First-principles data

[PBEsol+SOC] GaCaBa (I4mm, tetragonal) (remark: doubtful: it includes the strain energy of another functional's geometry): ΔH_f = -0.29 eV/atom
[PET-OMat-S (machine-learned potential)] Cd₃MgBa₂Ge₄ (C222, orthorhombic): ΔH_f = -0.39 eV/atom
[RPA@r²SCAN] Ta2Se (P4/nmm): ΔH_f = -0.52 eV/atom
[DFT (PBEsol)] VTa₅N₆ (P-6, hexagonal): ΔH_f = -1.29 eV/atom